Calculated properties

| Crystal | Space group | Case | Functional | Remark | Result | experiment |
|---|---|---|---|---|---|---|
| trigonal MoZrN2 | P-3m1 | +3% biaxial strain in (11-20), no Poisson relaxation | LDA | - | density of states within about 0.2 eV of the Fermi level 0.320 states/eV per atom; energy relative to the unstrained cell 46.00 meV/atom; mean in-plane stress, positive in tension 21.55 GPa | - |
| tetrataenite (FeNi) | - | biaxially strained by +3% in the (100) plane | WC | - | density of states within about 0.2 eV of the Fermi level 0.674 states/eV per atom; mean Fermi velocity 4.457 10⁵ m/s; spin polarisation near the Fermi level -33.85 %; largest spin moment on one atom 2.596 μB | unstrained Fe0.5Ni0.5 (alloy, Fm-3m): ordered moment = 2.6 μB (for Fe, neutron diffraction and magnetometry) |
| Ni2P | P-62m | - | r2SCAN | - | density of states within about 0.2 eV of the Fermi level 0.567 states/eV per atom | - |
| orthorhombic Sn8AuPd | C222 | biaxially strained by -1% in the (001) plane | PBE | doubtful: the k-mesh, or the interpolation on it, may be too coarse | density of states within about 0.2 eV of the Fermi level 0.413 states/eV per atom | - |